Calculations on the etch step *HfBr3 + HBr(g) → *HfBr3-Br + H (on 1 O), where Br is shared with Hf and Hf (HBr splitting its H-Br bond; once the site has reacted with 3 HBr) on clean amorphous HfO2 surface (1.19 nm² supercell) with HSE06-D3(BJ)//r2SCAN+rVV10 (remark: not checked against measurements; a higher saddle may lie on the way; a lower path may exist; a surface atom is also pulled from its site; one patch of a glass that a learned potential made; other bonds change too; the product isn't quite the equation's; the saddle covers only a later part of the step; the saddle covers only part of the step; the saddle may be that of another motion) yield a reverse barrier of 0.82 eV. Calculations on [WO(C7H4O3)(OH)2(H2O)] in aqueous solution (distorted octahedral, singlet, ligand bound by 1 carboxyl O and 1 phenolic O; ligand, in any protonation state: salicylate) with B3LYP-D4/C-PCM with no outer waters yield a largest harmonic wavenumber of 3816 1/cm. With r2SCAN+rVV10, we obtain for one Au adatom on the Ag(111) surface biaxially compressed by 1.5% (remark: this method missed its lab check on metal adatoms) an adsorption energy relative to the free atom (negative = bound) of -3.006 eV. Calculations on O-site F next to Hf-site Y in HfSiO4 (space group I41/amd, no. 141) (charge +1, spin 1/2, about Cs symmetry, nucleus: O with 1 Si at 1.61 Å, 1 Y at 2.20 Å and 1 Hf at 2.23 Å, 2.98 Å from the atom with the most spin, mean of 2 alike) with PBEsol on HSE06 geometries (remark: the sign means little, as η is near 1) yield a C_Q(¹⁷O) of -2.19 MHz. Calculations on solute Sn atoms in Nb2N (space group P-31m, no. 162) (rich limits from the elemental reference phases or the onset of spontaneous vacancy formation, neglecting secondary compound phases) with r2SCAN (remark: this method missed its lab check; this route is in doubt) yield an equilibrium E_a for Nb-vacancy-assisted diffusion from the ground-state site, Nb-rich of 5.79 eV and an activation energy for Nb-vacancy-mediated diffusion at equilibrium under N-rich conditions, referenced to the most stable site of 4.22 eV. Calculations on the band of the symmetric Si-Cl stretch of Cl bonded to Si (one mode per cell) at the reacting site after the step SiHCl3(g) → SiHCl2* + Cl* (at two bonded surface atoms (bare Ge and bare Ge)) on otherwise hydrogen-covered silicon (110) face (1.3 nm² surface cell) with PBEsol (remark: not checked against measurements; the product may have lower forms) yield an IR intensity per cell from the dynamic dipole normal to the surface of 36 km/mol. With RPBE, we obtain for a 2-atom Fe cluster on bare tetragonal W2N(001), of the β-Mo2N type (lowest form found, including any reaction with the surface) (remark: the same calculation in r2SCAN+rVV10 missed its lab check; it reacts with the surface, and a lower structure may well be missing; its magnetic state differs between methods; the surface is metastable, as it has a lower form) a binding energy per atom relative to isolated adatoms (positive = bound) of -0.11 eV, an energy per atom above the bulk-metal reference of 0.06 eV and a per-atom atomisation energy of the adsorbed cluster into gas-phase atoms, leaving the clean slab of 4.21 eV. With HISS, we obtain for B in an interstitial position in alpha-quartz SiO2 (N↑ − N↓ equivalent to 0 μB at q = +3 and 1 μB at q = +2) (remark: one charge is never the lowest (negative U); an unsure charge correction; one vibration describes it poorly; from an extrapolated curve; such values missed their lab check) a Huang–Rhys factor in charge state +2, starting from the geometry of charge state +3 of 74.